Q: What does hybrid DFT (HSE06) give for a Fe_Al center in Al2SbAs (P-4m2) (alloy with ordered site occupancies) (remark: this charge state isn't settled)?
A: The minimum Fe–As interatomic distance in charge state +1 is 2.45 angstrom, the magnitude of the Fe displacement from its lattice site for defect charge +1 is 0.15 angstrom, the minimum Fe–As interatomic distance in charge state 0 is 2.47 angstrom, the magnitude of the Fe displacement from its lattice site for defect charge 0 is 0.11 angstrom, the minimum Fe–As interatomic distance in charge state -1 is 2.49 angstrom and the magnitude of the Fe displacement from its lattice site for defect charge -1 is 0.11 angstrom.